Simulation summary

PBE gives A15 BiNb<sub>3</sub> a bulk modulus K of 158 GPa. PET-MAD-S 1.6 (machine-learned potential) predicts that the (100) surface of NbSiAs (P4/nmm) (10.4 Å film) has an E<sub>surf</sub> of 2.00 J m⁻². r2SCAN gives a 2D sheet of Ga₄TeSeS₂ (remark: doubtful: the cell and its end members may not have kept one structure) an E<sub>mix</sub> (reference: Ga<sub>2</sub>SeS and Ga<sub>2</sub>TeS sheets of the same type) of -0.041 meV/atom. PBE gives a neutral native arsenic interstitial in wurtzite aluminum arsenide (supercell size: 36 atoms) a maximum host-atom displacement Δr<sub>max</sub> of 1.392 Å.